compound & space group & case & theory & remark & result \\
\hline
AlN(10-10) with 1 ML NH2 atop surface Al and 1 ML H atop surface N (one per site) & - & band of the rock of CH3 bonded to N (mixed with the antisymmetric N-C stretch of CH3 bonded to N; the 2nd highest in wavenumber of 3 such; 10 modes per cell) at the reacting site after the step N-H* + Hf(NMe2)4 → N-Hf(NMe2)3* + HNMe2, 0.9 nm² cell & PBEsol & the product may have lower forms & intensity-weighted mean harmonic frequency 1097 cm⁻¹ \\
gaseous InClI⁻ & - & singlet, anion of: chloroiodoindium & ωB97X-D3(BJ) & - & harmonic wavenumber of normal mode 1 of 3 in order of increasing frequency 68 cm⁻¹; harmonic wavenumber of normal mode 2 of 3 in order of increasing frequency 145 cm⁻¹; harmonic wavenumber of normal mode 3 of 3 in order of increasing frequency 248 cm⁻¹ \\
hydroxyl-terminated α-Al2O3(0001) (15.3 μ-OH/nm²) & - & band of the antisymmetric deformation of CH3 bonded to Si (6 modes per cell) at the reacting site after the step O-H* + SiMe3(NMe2) → O-SiMe3* + HNMe2, 1.4 nm² cell & r²SCAN+rVV10 & such values missed their lab check in r2SCAN+rVV10; the product may have lower forms & intensity-weighted mean harmonic frequency 1475 cm⁻¹; harmonic frequency of the deuterated isotopologue (D replacing H) 1065 cm⁻¹ \\
α-cristobalite SiO2(101) surface with 4.9 single silanol groups per nm² & - & band of the bend of OH bonded to Si (mixed with the motion of the slab's own bonds; Si-O stretch of OH bonded to Si; 2 modes per cell) at the reacting site before the step O-H* + Hf(NEtMe)4 → O-Hf(NEtMe)3* + HNEtMe, 1.6 nm² cell & r²SCAN+rVV10 & such values missed their lab check in r2SCAN+rVV10 & intensity-weighted mean harmonic frequency 982 cm⁻¹; harmonic frequency of the deuterated isotopologue (D replacing H) 770 cm⁻¹ \\
clean Si(111)-2×2 with adatoms & - & band of the twist of SiH2 bonded to C and Si (mixed with the rock of CH3 bonded to Si; one mode per cell) at the reacting site after the step SiH3CH3(g) → SiH2CH3* + H* (at an adatom and the nearest rest atom (bare Si and bare Si)), 1.5 nm² cell & rev-vdW-DF2 & the product may have lower forms & harmonic wavenumber 593 cm⁻¹ \\
gaseous HNC & - & name: hydrogen isocyanide & ωB97X-D3(BJ) & - & harmonic wavenumber of normal mode 1 of 4 in order of increasing frequency 487 cm⁻¹; harmonic wavenumber of normal mode 2 of 4 in order of increasing frequency 487 cm⁻¹; harmonic wavenumber of normal mode 3 of 4 in order of increasing frequency 2140 cm⁻¹; harmonic wavenumber of normal mode 4 of 4 in order of increasing frequency 3833 cm⁻¹ \\
clean Si0.5Ge0.5(001)-2×1 & - & band of the Ge-H stretch of GeH3 bonded to Si (one mode per cell) at the reacting site after the step GeH4(g) → GeH3* + H* (at the two atoms of one dimer (bare Si and bare Si)), 2.5 nm² cell & rev-vdW-DF2 & the product may have lower forms & harmonic wavenumber 2052 cm⁻¹ \\
hydroxylated m-HfO2(-111) (2.3 terminal OH and 2.3 μ-OH per nm²) & - & band of the antisymmetric Hf-O stretch of O bonded to three Hf (mixed with the skeletal bend at Hf bonded to seven O; one mode per cell) at the reacting site after the step O-H* + HfI4 → O-HfI3* + HI, 1.3 nm² cell & r²SCAN+rVV10 & such values missed their lab check in r2SCAN+rVV10; the product may have lower forms & harmonic wavenumber 672 cm⁻¹; harmonic frequency of the deuterated isotopologue (D replacing H) 665 cm⁻¹ \\
(0001)-oriented β-Si3N4 with 6.0 NH2 and 6.0 NH surface species per nm² & - & band of the antisymmetric N-C stretch of CH3 bonded to N (mixed with the skeletal bend at Si bonded to two C and two N; one mode per cell) at the reacting site after the step N-H* + SiMe2(NMe2)2 → N-SiMe2(NMe2)* + HNMe2, 1.5 nm² cell & r²SCAN+rVV10 & such values missed their lab check in r2SCAN+rVV10; the product may have lower forms & harmonic wavenumber 1187 cm⁻¹; harmonic frequency of the deuterated isotopologue (D replacing H) 1179 cm⁻¹ \\
gaseous Co(CO) & - & name: carbonylcobalt & ωB97X-D3(BJ) & - & harmonic wavenumber of normal mode 1 of 4 in order of increasing frequency 359 cm⁻¹; harmonic wavenumber of normal mode 2 of 4 in order of increasing frequency 360 cm⁻¹; harmonic wavenumber of normal mode 3 of 4 in order of increasing frequency 519 cm⁻¹; harmonic wavenumber of normal mode 4 of 4 in order of increasing frequency 2064 cm⁻¹ \\
InGaZnO4 & No. 10 & nitrogen-tungsten pair (NO–WIn), Ga and Zn ordered in rows, charge +2, Cs symmetry, local vibrational mode: the only one, mainly a stretch of W-N & r²SCAN & its lab check passed, but had no case like this & harmonic wavenumber 918 cm⁻¹; harmonic LVM frequency (defect nitrogen as ¹⁵N instead of ¹⁴N) 891 cm⁻¹ \\
rock-salt MgO & - & vacancy-hydrogen pair (v_Mg–H_i), charge -1, C4v symmetry, local vibrational mode: the highest of 2, mainly a stretch of O-H & RPBE at r²SCAN's lattice & - & harmonic wavenumber 3393 cm⁻¹ \\